First-principles data

We ran DFT (r2SCAN) on TaW in No. 74 and found that its avg. Bader charge (Ta) is 0.61 e and its avg. Bader charge (W) is -0.61 e.
We ran r²SCAN+U on MnO₈RuSr₄ in No. 65 and found that its a-axis electron effective mass is 4.2 m₀ and its effective electron mass in the c direction is 4.5 m₀.
We ran r²SCAN+rVV10 on La₃N₂Sn in No. 59 and found that its imaginary part of the dielectric constant due to interband transitions at 0.5 eV is 9.3, its imaginary part of the dielectric constant due to interband transitions at 0.75 eV is 7.5, its imaginary part of the dielectric constant due to interband transitions at 1 eV is 7.1, its imaginary part of the dielectric constant due to interband transitions at 1.25 eV is 4.8, its imaginary part of the dielectric constant due to interband transitions at 1.5 eV is 3.6 and its imaginary part of the dielectric constant due to interband transitions at 2 eV is 9.8.
We ran DFT (r2SCAN) on Cu2Ti3P6TeO24 in R3 and found that its Cu 3d orbital occupancy per atom is 9.8, its barycentre of the filled part of the Cu 3d band referenced to the valence band edge Ev is -0.41 eV, its Ti 3d orbital occupancy per atom is 1.9, its barycentre of the filled part of the Ti 3d band referenced to the valence band edge Ev is -6.38 eV, its P 3p orbital occupancy per atom is 1.0 and its barycentre of the filled part of the P 3p band referenced to the valence band edge Ev is -7.71 eV.
We ran DFT (r2SCAN) on CaAuAl4 in Cmcm and found that its D(EF) with spin-orbit interaction is 0.24 per eV per atom.
We ran DFT (r2SCAN) on YRh2GaSi in P4/nmm and found that its formation energy from the elements is -1.1 eV per atom.
When C₇H₆BrCl in No. 33 is calculated with r²SCAN+rVV10, the barycentre of the filled part of the Cl 3p band referenced to the valence band edge Ev is -2.70 eV.
We ran DFT (r2SCAN) on strontium pyrovanadate in No. 2 and found that its bulk modulus K is 76 GPa.
When Ag₂Se₃Zr in No. 1 is calculated with DFT (r2SCAN), the avg. Bader vol. (Ag) is 19.8 Å^3, the avg. Bader vol. (Zr) is 13.7 Å^3 and the avg. Bader vol. (Se) is 28.3 Å^3.
When Bi₈K₂Se₁₃ in No. 12 is calculated with r²SCAN+rVV10, the electron effective mass is 0.21 m₀.
We ran DFT (r2SCAN) on Cu₂Ga₅Y in No. 71 and found that its reflectance at 450 nm is 69 %, its reflectance at 550 nm is 70 %, its reflectance at 633 nm is 67 % and its reflectance at 650 nm is 66 %.
When SbSe₄Sr₆ in No. 63 is calculated with r²SCAN+rVV10, the Vzz(Sb) is -14.2 ×10²¹ V/m², the antimony electric field gradient (EFG) asymmetry parameter is 0.81, the Sb quadrupolar coupling constant CQ (absolute value) is 186 MHz and the highest pure quadrupole resonance frequency of antimony is 50.7 MHz.
We ran DFT (r2SCAN) on Ag2Zn4Al3 in C2/m and found that its imaginary part of the dielectric constant due to interband transitions at 0.5 eV is 124, its imaginary part of the dielectric constant due to interband transitions at 0.75 eV is 78, its imaginary part of the dielectric constant due to interband transitions at 1 eV is 70, its imaginary part of the dielectric constant due to interband transitions at 1.25 eV is 59, its imaginary part of the dielectric constant due to interband transitions at 1.5 eV is 49 and its imaginary part of the dielectric constant due to interband transitions at 2 eV is 31.
We ran DFT (r2SCAN) on Au₃CuSr₄ in No. 25 and found that its ρλ along the worst axis is 30.6 ×10⁻¹⁶ Ω m².
When Ag₂Ba₂Mg₁₅ in No. 166 is calculated with DFT (r2SCAN), the unscreened intraband plasma energy is 3.64 eV, the minimum unscreened ħω_p over polarizations is 3.10 eV, the lowest plasmon excitation energy is 9.55 eV, the plasmonic figure of merit −ε′/ε″ at 633 nm is 1.1, the percentage of solar radiation absorbed by an opaque slab is 24 % and the luminous transmittance of a 10 nm thick film is 27 %.
When Ga₁₄InMg in No. 38 is calculated with DFT (r2SCAN), the reflectance at 450 nm is 89 %, the reflectance at 550 nm is 88 %, the reflectance at 633 nm is 88 % and the reflectance at 650 nm is 88 %.